Calculated properties

WC gives Ge substituting for Al in CsAlTe2 (I4/mcm) (1 in 8) a total spin moment ms of the cell of 0.930 μB and a maximum spin magnetic moment on a single atom of 0.186 μB.
optB88-vdW gives a sheet of Hf2Pt2S3Se5 (Cm) (2 layers) a theoretical minimum direct band gap of 0.614 eV.
GGA-PBEsol predicts that orthorhombic K3AgH4 (Imm2, no. 44) has a photon energy at which the absorption coefficient reaches 10 μm⁻¹ of 2.802 eV, a reflectance at 589 nm of 16.61 %, a RI at 589 nm of 2.376, an extinction coefficient k at 589 nm of 0.016, a RI at 193 nm of 1.141 and an extinction coefficient k at 193 nm of 0.904.
SevenNet-0 (machine-learned potential) gives the (010) surface of Ca5ZnO6 (C2/m) (5.0 Å film) a γ_surf of 1.44 J m-2.